Computed values

According to HSE06, trigonal InAuBaAs2 (space group P3m1, trigonal) (under uniaxial strain of -3% in the [0001] direction) has a calculated bandgap energy of 0.00 eV.

According to PBEsol, Mo2CoNiSi2 (space group R-3m) (-0.75% uniaxial strain along [11-20]) has a unit-cell edge length c of 18.79 angstrom, a ρ of 7.114 g/cc, a mean NN distance of 2.378 angstrom, a shortest bond length from Ni to its first coordination sphere of 2.371 angstrom, a longest Ni bond length in the first coordination shell of 2.414 angstrom and a mean lateral strain ε_lat of 0.307 %.

According to r2SCAN, rhombohedral GaInO3 (space group R3c, rhombohedral) ((11-20) biaxial strain, ε = -1.6%) has an ε⊥ (normal to the (11-20) plane) of 1.280 %.

According to PET-OMat-S (machine-learned potential), trigonal AlInSb2 (space group P3m1, trigonal) (shear strain of +3.6% between the [11-20] and [0001] directions) has a lowest optical phonon frequency at Γ (imaginary shown as negative) of 35.20 cm⁻¹.

At the PBE level, monoclinic Ga3Sb2P5 (space group Cm, monoclinic) (in the Ga3Al2P5 lattice) (remark: doubtful: a control may not isolate what it is meant to, or may not be quite as described) shows a DOS near EF (about ±0.2 eV) of 0.123 states/eV per atom.

According to EAM (force field), orthorhombic MoW6 (space group Fmmm, orthorhombic) has a mean atomic volume of 15.8 Å³/atom.

At the PBEsol level, hexagonal SnKSb (space group P6_3mc, hexagonal) (remark: without LO-TO splitting) shows a highest-frequency Γ mode without LO–TO splitting of 175 cm⁻¹.

At the LDA level, CoNiCu (space group I4mm) shows a net magnetization of 0.66 μB/atom.

According to MACE-MPA-0 (machine-learned potential), CuCr4VS8 (space group F-43m) (+3% biaxial strain in the (001) plane) (remark: not the ground state) has an E_strained − E_unstrained of 10.71 meV per atom and an average in-plane normal stress (+ tensile, − compressive) of 3.216 GPa.

According to PBE, SrCaSn2O6 (space group P4/mmm) (remark: doubtful) has a hole effective mass mh* harmonically averaged over directions of 1.040 m_e.

According to EAM (force field), PtNi2Fe3 (space group P3m1) has a mean atomic volume of 11.5 Å³/atom.

According to PBE, rhombohedral cobalt aluminide (CoAl) (space group R-3m, rhombohedral) (R-3m configuration) has a net magnetization of 0.36 μB/atom.

At the PBEsol level, a sheet of platinum ditelluride (PtTe2) (uniaxially strained by +1.5% along a shortest lattice vector) (remark: doubtful) shows an electron effective mass m* of 0.19 m_e.

According to HSE06@PBE, trigonal AlBN2 (space group P3m1, trigonal) (+3% biaxial strain in (0001), no Poisson relaxation) has a calculated minimum direct band gap of 5.420 eV.

According to PBE, CrAl3O6 (space group R3) (at 6 GPa) has a mean atomic volume of 8.9 Å³/atom.

According to PBEsol, tetragonal Sc4AlN5 (space group I4/m, tetragonal) (uniaxial ε_[001] = +1.5%, ε⊥ = 0) has a mean NN distance of 2.155 angstrom, a shortest bond length from Sc to its first coordination sphere of 2.183 angstrom and a longest Sc bond length in the first coordination shell of 2.266 angstrom.

At the PBEsol level, trigonal magnesium phosphide (Mg3P2) (space group P-3m1, trigonal) (+1% biaxial strain in (0001), no Poisson relaxation) shows an E_strained − E_unstrained of 2.017 meV per atom and an average in-plane normal stress (+ tensile, − compressive) of 1.656 GPa.

At the PBEsol level, orthorhombic PbLi2O2 (space group P2_12_12_1, orthorhombic) shows a bulk modulus B of 40 GPa.

At the PBE level, NbW2O8 (space group Cmmm) shows a lattice parameter along the a axis of 6.495 angstrom, a cell length b of 10.47 angstrom, a unit-cell edge length c of 3.836 angstrom, a ρ of 7.496 g/cc and a mean NN distance of 1.948 angstrom.

According to PET-OMAD-S (machine-learned potential), tetragonal Si5C2Ge3 (space group I-4m2, tetragonal) has a mean atomic volume of 16.1 Å³/atom.

According to r2SCAN, trigonal Zr3HfCN3 (space group P3m1, trigonal) (shear strain of +0.75% between the [1-100] and [0001] directions) has a DOS near EF (about ±0.2 eV) of 0.255 states/eV per atom, an E_strained − E_unstrained of 0.243 meV per atom and a τ_shear of 0.861 GPa.

At the SevenNet-l3i5 (machine-learned potential) level, monoclinic Al2GaInAs2Sb2 (space group C2, monoclinic) shows an isotropic shear modulus μ (Hill approximation) of 22.29 GPa, an isotropic Young's modulus in the Voigt–Reuss–Hill (VRH) scheme of 58.58 GPa, a largest normal-mode wavenumber at the simulation cell's Brillouin-zone center of 311.5 cm⁻¹ and a total energy with respect to the Fmm2-ordered phase of 0.806 meV per atom.

According to GLLB-SC, a sheet of Bi2Te2S (biaxial in-plane strain ε = +1%) has a hole effective mass mh* harmonically averaged over directions of 0.393 m_e.

According to PET-OMAD-S (machine-learned potential), trigonal SiGe (space group P3m1, trigonal) has a lowest optical phonon frequency at Γ (imaginary shown as negative) of 53.20 cm⁻¹.

At the PBE level, R-phase BFO (at p = 2.5 GPa) shows a maximum spin magnetic moment on a single atom of 3.677 Bohr magnetons. Experiment gives BiFeO3 (perovskite, R3c) at ambient pressure an ordered moment of 3.7 μB (for Fe, neutron diffraction).

At the PBE level, a sheet of vanadium diselenide (VSe2) (biaxial in-plane strain ε = +1%) (remark: without LO-TO splitting) shows a highest-frequency Γ mode without LO–TO splitting of 333 cm⁻¹.

According to PBE, WTi3Si4 (space group Pmm2) (+1% biaxial strain in the (001) plane, other dimensions held) has a DOS near EF (about ±0.2 eV) of 0.501 states/eV per atom, an E_strained − E_unstrained of 3.186 meV per atom and an average in-plane normal stress (+ tensile, − compressive) of 3.749 GPa.

At the PBEsol level, orthorhombic InAg3 (space group Cmmm, orthorhombic) (remark: doubtful) shows a ⟨vF⟩ of 11.67 10⁵ m/s.

At the PBEsol level, orthorhombic NiTaSi2 (space group Pmm2, orthorhombic) (in the HfNiSi2 lattice) shows a mean NN distance of 2.426 angstrom and an average distance from the Ta site to its first coordination shell of 2.842 angstrom.

According to SCAN, Y2Al5BN8 (space group P3m1) (at 3 GPa) has a calculated minimum direct band gap of 2.625 eV.

At the rev-vdW-DF2 level, orthorhombic Al2B2N3P (space group Pmm2, orthorhombic) (at p = 0.5 GPa) shows a longest Al bond length in the first coordination shell of 1.949 angstrom and a change in cell volume of -1.506 %.

According to r²SCAN+rVV10, cubic lanthanum scandate (remark: doubtful: it includes the strain energy of another functional's geometry) has an energy relative to the P3m1 phase of -42.40 meV per atom.